Within PBEsol on HSE06 geometries, the N_O–N_O pair in baddeleyite-type hafnium oxide (charge -1, spin 1/2, on the O site with 4 Hf at a mean 2.20 Å and the O site with 4 Hf at a mean 2.20 Å, about Ci symmetry, nucleus: Hf with 6 O at 2.06 to 2.27 Å and 1 N at 2.23 Å, 2.23 Å from the atom with the most spin, mean of 2 alike) (remark: this charge is never the stable one; the isotropic part lacks core polarization) is found to have a ¹⁷⁷Hf isotropic hyperfine parameter a_iso of 16.8 MHz and a ¹⁷⁷Hf anisotropic hyperfine parameter b (A∥ = a + 2b) of 3.30 MHz.